Computed values

Bi2Sr6SbN [#14] by r²SCAN -> r2SCAN gap without SOC 0.85 eV
ZnAgSrBa [#216] by r²SCAN -> average Bader volume per Ba atom 29.9 Å3, average Bader volume per Sr atom 22.9 Å3, average Bader volume per Ag atom 38.7 Å3, average Bader volume per Zn atom 36.0 Å3
AlCrV [#107] by r²SCAN -> modulus of rigidity (G) 103 GPa, Young's modulus 241 GPa, Poisson's ratio ν 0.17, ρ_calc 5.14 g cm⁻³, bulk modulus 120 GPa, AU 0.23
TlBSe4 [#15] by r2SCAN+rVV10 shifted to the HSE06 gap -> theoretical absorption onset relative to the band gap 0.36 eV, direct absorption edge (α = 10 μm⁻¹) 2.62 eV, direct optical absorption coefficient α at λ = 589 nm 0.00 per μm, ideal solar cell efficiency for a 0.5 μm thick absorber with direct absorption only 14.6 %
C12H8Ag3N3O7 [#2] by r2SCAN+rVV10 -> bulk modulus B0 27 GPa
MgCa8Ba2 [#123] by r²SCAN -> minimum Ca–Mg interatomic distance 3.49 angstrom, nearest-neighbour Ca–Ca distance 3.76 angstrom, minimum Ba–Ca interatomic distance 3.96 angstrom
Cr3P4O14 [#2] by r2SCAN+U -> fully spin-polarised energy range at the top of the valence band 1.88 eV, onset of opposite-spin states above the bottom of the conduction band 0.83 eV
Ir2Ho3Ge3 [#63] by r²SCAN -> imaginary part of the dielectric constant due to interband transitions at 3 eV 14, imaginary part of the dielectric constant due to interband transitions at 5 eV 9.2